{"compound": "O-deficient, Ca-doped monoclinic ZrO2 (P21/c), 3.12% of cation sites holding Ca and 1.56% of O sites empty for charge neutrality", "system": "Zr31CaO63 SQS supercell, one configuration, matched to the polar phase's (001) plane at -2% biaxial strain, own lowest-energy orientation", "method": "r2SCAN+rVV10", "volumetric mass density [g cm⁻³]": 5.890, "effective infrared-active mode frequency [cm-1]": 365}
{"compound": "dissociation step Al(CH3CH(CH2)CH3)2Cl(ad) → Al(CH3CH(CH2)CH3)2(ad) + Cl(ad) on the Al-terminated γ-TiAl(110) slab", "method": "RPBE//rev-vdW-DF2", "remark": "this method puts whole depositions too far uphill", "reaction energy at infinite separation of the adsorbed species [eV]": 0.07}